Computed values

Formula	Space group	Method	Result
B6NbTi2	P6/mmm	r²SCAN	average Ti Bader charge 1.52 e; average Nb Bader charge 1.43 e; average B Bader charge -0.75 e
Sc2Ru3Sn5	I-43m	r²SCAN	Ru NQCC (absolute value) 90.8 MHz; frequency of the uppermost Ru NQR line 27.2 MHz
ordered LaTe0.5Se0.125S0.375	R-3m	r²SCAN+rVV10	mean atoms-in-molecules (AIM) basin volume for La 23.9 Å3; mean atoms-in-molecules (AIM) basin volume for Te 41.5 Å3; mean atoms-in-molecules (AIM) basin volume for Se 32.0 Å3; mean atoms-in-molecules (AIM) basin volume for S 28.7 Å3
CuNi3	I4/mmm	r²SCAN	G 88.3 GPa; Young's modulus 232 GPa; ν 0.31; density 9.29 g/cm^3; bulk modulus (K) 205 GPa; universal anisotropic index 1.1
Br2LaO2Pm	P4mm	r²SCAN+rVV10	electron DOS mass m_de 0.83 m_e; effective density of states in the conduction band at 300 K 1.9e+19 per cm³; energy separation to the next conduction band 0.53 eV; m_h 1.5 m_e; valence-band density-of-states effective mass 2.7 m_e; valence-band effective DOS at 300 K 1.1e+20 per cm³
NpS6Sm2Tl2	C2/m	r²SCAN+rVV10	total magnetization excluding 4f moments 0.00 μB per formula unit
Cs2Mn(CO3)2	R-3m	r²SCAN+U	formation enthalpy -1.87 eV/atom
Be2CeH8Na	R-3	HSE	calculated smallest direct gap 3.42 eV